Simulation summary

Formula  Symmetry  Case  Functional  Remark  Result  experiment
rhombohedral WTa4Te10  R3m  -  DFT-r2SCAN  doubtful: it includes the strain energy of another functional's geometry  formation energy -0.32 eV per atom  -
monoclinic W3ZrO8  Cm  -  MACE-MPA-0 (machine-learned potential)  doubtful: it relaxed to a cell whose proportions differ from the given one's by over 8%  bulk modulus 130 GPa  -
orthorhombic PdFe3  Pmmn  -  AM05  -  magnetic moment 2.15 μB per atom  -
rhombohedral perovskite lanthanum aluminium oxide  -  -  RPA@r²SCAN  -  formation energy -3.64 eV per atom  formation enthalpy = -3.7345 eV/atom (perovskite, 298 K)
rhombohedral Zn4Pb3S5Se2  R3m  -  AK13  -  calculated band gap 1.00 eV  -
monoclinic ordered PbSe0.6Te0.4  C2/m  at 1.5 GPa  DFT-PBEsol  -  volume 29.5 Å³ per atom  -
Ag3NbSeTe3  R3m  -  MGGAC  -  hole mass (harmonic mean over directions) 0.460 m_e  -
tetragonal AlCoGe  I-4m2  -  MACE-MPA-0 (machine-learned potential)  -  energy relative to the P4/nmm order -48.47 meV/atom  -
hexagonal Sn2Cd3RhLa3  P-62m  -  DFT-PBEsol  -  formation energy -0.65 eV per atom  -
orthorhombic HMnOI  Pmc21  -1% biaxial strain in the (010) plane  DFT-PBEsol  -  hole mass (harmonic mean over directions) 0.513 m_e; largest spin moment on one atom 4.363 μB; energy relative to the unstrained cell 0.900 meV/atom; mean in-plane stress, positive in tension -0.808 GPa  -
monoclinic PdS2O5  C2/c  +2.4% biaxial strain in the (010) plane  r²SCANh  -  calculated band gap 2.06 eV  -
orthorhombic ZrSPo  Pnma  +2% uniaxial strain along [100]  rVV10  -  energy relative to the unstrained cell 2.483 meV/atom; uniaxial stress, positive in tension 1.372 GPa  -